First-principles data

formula  space group  theory  remark  min. optical phonon freq. at Γ (imag. as negative) [cm-1]
hafnium molybdenum nitride HfMoN2  P-6m2, #187  MACE-MPA-0 (machine-learned potential)  doubtful: it relaxed to a cell whose proportions differ from the given one's by over 8%  -71.19